r2SCAN run on (101̄0)-oriented Al₃RhMg₂ surface (P6₃/mmc), 9.1 Å thick layer finished: WF = 3.91 eV
HSE06 run on NiPt₂Fe₃ (C2/m) (remark: doubtful: it includes the strain energy of another functional's geometry) finished: ΔEf = -0.33 eV per atom
PET-MAD-S 1.6 (machine-learned potential) run on Sn₃Zr₅Si (P6₃/mcm), As_Sn center, 1 out of 12 finished: substitution energy = -0.85 eV
PET-OMat-S (machine-learned potential) run on SrBaGe₃ (C2/c), Al_Ge center (site 2 of 3), 1 out of 18 finished: substitution energy = 0.06 eV
PBEsol run on Sr2Au4CuSi3 (P-4m2), Ag substituting for Au (site 2 of 3), 1 in 12 (remark: doubtful: it relaxed to a cell whose proportions differ from the given one's by over 8%) finished: substitution energy = 0.48 eV
AM05 run on NbSi₄C₅ (P3m1) finished: electronic density of states near the Fermi level (within about 0.4 eV) = 0.239 states/eV per atom
r2SCAN run on Li2HgBr4 (P-42m), Ga substituting for Hg, 1 in 4 finished: substitution energy = 0.05 eV
PBEsol run on (010)-oriented ZnHgSe₂ surface (Cm), 4.1 Å thick layer finished: surface energy = 0.23 J m⁻²
PBEsol run on (101̄1)-oriented PtRu surface (R3̄m), 4.7 Å thick layer finished: surface energy = 2.50 J m⁻²
r2SCAN run on V₇Nb₇Ta₇C₁₂P₂ (R3), pair in the far arrangement finished: cell length a = 8.355 angstrom, cell parameter along the c axis = 21.77 angstrom, shortest P–P distance = 5.215 angstrom
HSE06 run on AlCa₂GeAs (P1̄) finished: theoretical max. energy gap near EF = 0.333 eV, theoretical HOMO-LUMO energy gap ΔEHL = 0.333 eV
rVV10 run on Sn₃NbS₈ (P3m1), Sb_S center (site 3 of 8), 1 out of 24 (remark: doubtful: the cells may differ in a second way, such as a distortion that only some of them made, so their differences needn't come from the stated change) finished: substitution energy = 2.06 eV
r2SCAN run on (010)-oriented AuPtHf₂ surface (P2₁/m), 8.7 Å thick layer finished: ⟨dNN⟩ = 2.674 angstrom, film thickness measured between the outermost atomic centers = 6.505 angstrom, separation of the closest pair of atoms = 2.616 angstrom
rev-vdW-DF2 run on Ru₂WTi₃, (110)-oriented slab, film thickness ~9 Å finished: electronic density of states near the Fermi level (within about 0.2 eV) = 1.040 states/eV per atom
HSEsol run on Fe3As (Pm-3m), (111) surface, 4.1 Å film finished: theoretical band gap = 0.00 eV
PET-OMat-S (machine-learned potential) run on Lu3Ru2Ni (P4/mmm) finished: compression modulus = 114 GPa
HISS run on CrLiBr₄, atomically thin sheet finished: VBM depth below vacuum = 7.88 eV
WC run on Mg₃Sr₂BaO₆ (C2) finished: harmonic average of the effective mass of holes over crystal directions = 2.774 mₑ, mixing energy relative to BaMgO₂ and SrMgO₂ in the P3121 structure = 2.889 meV per atom
PBEsol run on CuCo (R3̄m) finished: electronic density of states near the Fermi level (within about 0.2 eV) = 0.618 states/eV per atom, average vF = 4.390 10⁵ m/s, spin polarization near EF = -47.15 %, highest spin moment of any atom = 1.602 μB
PBEsol run on ZnCu₂SiS₂Te₂ (Fmm2), Cl_S center, 1 out of 8 (remark: doubtful) finished: substitution energy = 0.80 eV
PBEsol run on TaAl (P63/mmc), (11-20) surface, 8.7 Å film finished: WF = 3.82 eV
HSE06 run on AuSbTe (C2/c) finished: theoretical minimum direct energy gap = 0.864 eV
BEEF-vdW run on Pd7ZnSb2As2 (C2/m), In substituting for Zn, 1 in 4 (remark: doubtful: it includes the strain energy of another functional's geometry) finished: substitution energy = -0.48 eV
r²SCAN+SOC run on Ni₄La₂SbAs₃ (P4̄m2), Si_Sb center, 1 out of 4 (remark: doubtful: it includes the strain energy of another functional's geometry) finished: substitution energy = -0.61 eV